{"formula": "Li3CrV2Se6", "sg": "C2/m", "xc": "r2SCAN", "3d-projected electron count per Cr site in the occupied bands": 4.7, "mean energy of the filled chromium 3d states measured from the Fermi level [eV]": -2.34, "3d-projected electron count per V site in the occupied bands": 3.7, "mean energy of the filled vanadium 3d states measured from the Fermi level [eV]": -1.62, "4p-projected electron count per Se site in the occupied bands": 4.8, "mean energy of the filled selenium 4p states measured from the Fermi level [eV]": -2.98}
{"formula": "C11H12ClNO4", "sg": "P-1", "xc": "r2SCAN+rVV10", "volume [Å3/atom]": 9.3}
{"formula": "Ba3Y2MoO9", "sg": "P-3m1", "xc": "r2SCAN", "formation enthalpy [eV atom⁻¹]": -3.18}
{"formula": "C2H8Ag2ClN5O3S2", "sg": "P-1", "xc": "r2SCAN+rVV10", "G [GPa]": 7.3, "elastic modulus (E) [GPa]": 19.5, "lateral contraction ratio ν": 0.34, "ρ_calc [g/cc]": 2.87, "modulus of hydrostatic compression [GPa]": 17.5, "elastic anisotropy index Aᵁ": 2.5}
{"formula": "CuTaSe3", "sg": "Pnma", "xc": "r2SCAN", "incompressibility [GPa]": 44}
{"formula": "ScZr2N2", "sg": "Immm", "xc": "r2SCAN", "magnitude of e²qQ/h at the Zr site [MHz]": 22.7, "max. NQR freq. (Zr) [MHz]": 6.66, "principal EFG component Vzz at the N site [×10²¹ V/m²]": -0.60, "EFG asymmetry parameter η at the N site": 0.28, "magnitude of e²qQ/h at the N site [MHz]": 0.296, "max. NQR freq. (N) [MHz]": 0.243}
{"formula": "La4Ag5Sb7", "sg": "I-42m", "xc": "r2SCAN+rVV10", "mean Bader basin volume V_Bader of La [Å3]": 22.9, "mean Bader basin volume V_Bader of Ag [Å3]": 21.2, "mean Bader basin volume V_Bader of Sb [Å3]": 31.3}
{"formula": "Ca4Ga2Ge5", "sg": "P2/m", "xc": "r2SCAN", "formation enthalpy [eV atom⁻¹]": -0.57}